DFT results

Compound & Case & Theory & Remark & Result \\
\hline
an extra H atom in amorphous W36Si14N50 & in one cell, at the highest saddle of the easiest endless path, with nearby atoms N 1.26, W 1.84, N 2.20 Å away, without zero-point energy & DFT-r2SCAN & not checked against measurements; for H in metallic glasses such barriers are mostly above the measured ones; a learned potential made the glass & activation energy of permeation (per atom, from H2 gas) 1.20 eV; activation energy of diffusion 1.67 eV \\
excess helium atom in a-MoN & in one cell, at the highest saddle of the easiest endless path, with nearby atoms Mo 1.83, N 1.84, N 1.96, N 1.99, Mo 2.27 Å away, without zero-point energy & DFT-r2SCAN & not checked against measurements; a lower path may have been missed; for H in metallic glasses such barriers are mostly above the measured ones; a learned potential made the glass & activation energy of permeation (per atom, from He gas) 3.83 eV; activation energy of diffusion 2.80 eV \\
excess fluorine atom in a-W$_2$C & in one cell, at the highest saddle of the easiest endless path, with nearby atoms W 2.13, W 2.18, W 2.24, C 2.26, C 2.40, W 2.48, W 2.65, W 2.72 Å away, without zero-point energy & DFT-r2SCAN & not checked against measurements; for H in metallic glasses such barriers are mostly above the measured ones; a learned potential made the glass & activation energy of permeation (per atom, from F2 gas) 0.57 eV \\
excess helium atom in a-WSi$_2$ & one amorphous cell, bottleneck saddle of the minimum-barrier percolation path, W 2.05 Å, Si 2.21 Å, Si 2.36 Å nearby, zero-point energy excluded & DFT-r2SCAN & not checked against measurements; for H in metallic glasses such barriers are mostly above the measured ones; a learned potential made the glass & activation energy of permeation (per atom, from He gas) 3.92 eV \\